r2SCAN gives orthorhombic NaGdTiO4 (space group Pbcm) a highest magnetic moment on any atom of 6.83 μ_B, a μ_0M_s of 0.00 T and an energy gain of the FM state over the most stable alternative spin configuration of -3 meV per magnetic atom. r2SCAN gives LaAg3Au (space group P21/m) a formation energy of the most stable exchange antisite pair of 0.16 eV. r2SCAN gives tetragonal protactinium dicarbide (space group I4/mmm) a ρ of 10.59 g/cm^3, a signed distance to the hull of all other phases (positive above) of 17 meV/atom, a cohesive energy of the solid of 7.54 eV per atom and a density of states at the Fermi level of 0.79 per eV per atom. r2SCAN predicts that Cr4GaAlC2 (space group P-6m2) has a heat of formation of -0.11 eV per atom. r2SCAN predicts that orthorhombic YGeSi (space group Cmcm) has a magnetic moment per atom of 0.00 μB/atom. r2SCAN+rVV10 predicts that chalcopyrite LiInSe2 (space group I-42d) has a volume of 25.8 Å3/atom. r2SCAN+rVV10 predicts that hexagonal Ni3GeTe2 (space group P63/mmc) has a volume of 18.1 Å3/atom. r2SCAN predicts that monoclinic Mg32Rh31BeSi32 (space group Cm) (NM calculation) has a ρ of 5.52 g/cm^3, a cohesive energy of the solid of 4.65 eV per atom and a density of states at the Fermi level of 0.343 per eV per atom. r2SCAN gives LaNi2Ga5 (space group Immm) a volume of 16.8 Å3/atom. r2SCAN predicts that the (011) surface of ZrMo2O8 (space group Pmn21) has a surface energy γ of 0.44 J m⁻². r2SCAN predicts that cubic Co2GaGe(211) surface (space group Fm-3m) has a surface energy γ of 1.44 J m⁻². r2SCAN predicts that tetragonal Sc4O5(001) surface (space group I4/m) has a surface energy γ of 1.10 J m⁻². HSE06+D3 predicts that orthorhombic germanium diarsenide (space group Pbam) has a magnetic moment per atom of 0.00 μB/atom. HSE06 gives SnGeO4 (space group P-421m) a theoretical direct band gap of 3.07 eV. r2SCAN+rVV10 gives hexagonal W3MoSe8(0001) surface (space group P-6m2) an EA (semi-local DFT) of 4.00 eV and an E_vac − E_VBM (semilocal DFT) of 5.07 eV. LDA predicts that tetragonal DyCr4Al8 (space group I4/mmm) has a volume of 14.6 Å3/atom. r2SCAN+rVV10 predicts that Cu2CdGeTe2S2 (space group Fmm2) has a magnetic moment per atom of 0.00 μB/atom. HSE06 with spin-orbit coupling where it matters, at 300 K gives CuPt-type InGaP2 (carriers: electrons) an n-type DOS effective mass m_d* at the HSE06 level of 0.12 m_e. r2SCAN predicts that trigonal Au2InAlO4 (space group P-3m1) has a magnetic moment per atom of 0.00 μB/atom. HSE06 predicts that triclinic IrP3O9 (space group P-1) has a theoretical direct band gap of 4.28 eV. r2SCAN gives tetragonal Gd2Hg (space group I4/mmm) a highest magnetic moment on any atom of 7.47 μ_B, a μ_0M_s of 2.19 T, a magnitude of the spin polarisation of the Fermi-level density of states of 13 % and an energy gain of the FM state over the most stable alternative spin configuration of 42 meV per magnetic atom. r2SCAN predicts that Eu2CuH6 (space group Fm-3m) has a heat of formation of -0.43 eV per atom. r2SCAN predicts that monoclinic Zr2TaTe6 (space group C2/m) has an elastic shear modulus of 16 GPa and an elastic modulus (E) of 38 GPa. r2SCAN predicts that tetragonal ZrNbNi6 (space group P4/mmm) has a theoretical energy gap of 0.00 eV.